{"formula": "Ag2CuSn intermetallic", "sg": "Pmm2, #25", "xc": "SevenNet-l3i5 (machine-learned potential)", "volume per atom [Å^3/atom]": 17.9}
{"formula": "RuCoAl2 intermetallic", "sg": "Fm-3m, #225", "xc": "DFT-PBE", "cell parameter a [Å]": 5.869, "ρ [g/cc]": 7.029, "mean distance to the closest neighbouring atom [Å]": 2.541}
{"formula": "InGaAsSb", "sg": "Pmn2_1, #31", "xc": "DFT-PBEsol", "enthalpy of formation [eV per atom]": -0.14}
{"formula": "In3GaSb4 (indium gallium antimonide)", "sg": "Pm, #6", "xc": "MACE-MPA-0+D3(BJ) (machine-learned potential)", "frequency of the lowest Γ-point optical mode (negative values denote imaginary frequencies) [cm^-1]": 32.16}
{"formula": "Pd4GeSi", "sg": "P-6m2", "xc": "DFT-PBE", "volume per atom [Å^3/atom]": 14.9}
{"formula": "Pb2ZrTaO6", "sg": "P4/mmm", "case": "-1.5% biaxial strain in the (001) plane", "xc": "DFT-PBEsol", "average DOS within approximately ±0.2 eV of the Fermi level [states/eV per atom]": 0.425, "energy difference ΔE with respect to the unstrained lattice [meV per atom]": 8.278, "direction-averaged in-plane stress σip (positive for tension) [GPa]": -6.224}
{"formula": "RuRhAl2 intermetallic", "sg": "P2/m, #10", "case": "ordered, space group P2/m", "xc": "DFT-PBEsol", "computed energy gap [eV]": 0.00}
{"formula": "α-quartz germanium(IV) oxide", "case": "+2.4% (0001) biaxial strain, out-of-plane dimension fixed", "xc": "DFT (LDA)", "energy difference ΔE with respect to the unstrained lattice [meV per atom]": 3.097, "direction-averaged in-plane stress σip (positive for tension) [GPa]": 1.823}
{"formula": "PtAu7 intermetallic", "sg": "Fm-3m, #225", "xc": "DFT-PBE", "remark": "without LO-TO splitting", "maximum zone-center phonon frequency (no LO-TO splitting) [cm^-1]": 148}
{"formula": "WMoSe3Te", "sg": "P3m1, #156", "case": "-2.25% axial strain along [1-100] at fixed cross-section", "xc": "PBE+D3(BJ)", "computed smallest valence-to-conduction band gap at the same k-point [eV]": 1.113}
{"formula": "NbW2S5Se", "case": "freestanding sheet, uniaxial ε = +1.5% along the shortest lattice translation", "xc": "DFT-PBEsol", "remark": "doubtful", "workfunction [eV]": 5.81}
{"formula": "LaAgO2 (lanthanum silver oxide)", "sg": "P6_3/mmc, #194", "xc": "DFT-PBE", "static dielectric constant": 12.5}
{"formula": "AsP3", "sg": "Cm, #8", "xc": "optB88-vdW", "remark": "without LO-TO splitting", "maximum zone-center phonon frequency (no LO-TO splitting) [cm^-1]": 424}
{"formula": "CuCd4As3 (copper cadmium arsenide)", "sg": "P-6m2, #187", "case": "under an applied pressure of 0.5 GPa", "xc": "DFT-PBEsol", "ΔV/V [%]": -0.956}
{"formula": "B2AsSb", "sg": "R3m, #160", "xc": "DFT-PBE", "volume per atom [Å^3/atom]": 16.2}
{"formula": "NaTaS3 (sodium tantalum sulfide)", "sg": "R3m, #160", "case": "under an applied pressure of 2 GPa", "xc": "WC", "computed energy gap [eV]": 0.35}
{"formula": "Hf2Ta3C5 (hafnium tantalum carbide)", "sg": "R-3m, #166", "case": "-1% (0001) biaxial strain", "xc": "SevenNet-l3i5 (machine-learned potential)", "volume per atom [Å^3/atom]": 11.6}
{"formula": "nickel hexathiohypodiphosphate", "sg": "C2/m, #12", "xc": "DFT-r2SCAN", "remark": "doubtful", "effective mass of electrons [mₑ]": 1.78}
{"formula": "CaCoNiP2 (calcium cobalt nickel phosphide)", "sg": "I-4m2, #119", "case": "+3.6% axial strain along [001] at fixed cross-section", "xc": "CHGNet 0.3.0 (machine-learned potential)", "energy difference ΔE with respect to the unstrained lattice [meV per atom]": 5.298, "applied uniaxial stress (σ > 0 for tension) [GPa]": 2.635}
{"formula": "In2Te5", "sg": "I4/m", "xc": "DFT-PBEsol", "C13 [GPa]": 8.46, "C33 [GPa]": 53.90, "C44 [GPa]": 12.16, "isotropic Poisson ratio (VRH)": 0.192, "polycrystalline P-wave velocity [km s⁻¹]": 2.542, "speed of sound (shear waves, polycrystal) [km s⁻¹]": 1.570}
{"formula": "In3GaN3Sb", "sg": "Pm", "xc": "PET-OMAD-S (machine-learned potential)", "enthalpy of formation [eV per atom]": 0.16}
{"formula": "HfSn2SiO8", "sg": "Pmmm, #47", "xc": "SevenNet-0 (machine-learned potential)", "compression modulus [GPa]": 210}
{"formula": "elemental sodium", "sg": "Im-3m, #229", "measured": "bulk modulus 6.3 GPa (299 K, direct isothermal compression)", "xc": "PET-MAD-S 1.6 (machine-learned potential)", "compression modulus [GPa]": 9}
{"formula": "CsLiClBr", "sg": "R3m", "case": "at 0.5 GPa", "xc": "WC", "volume per atom [Å^3/atom]": 28.5}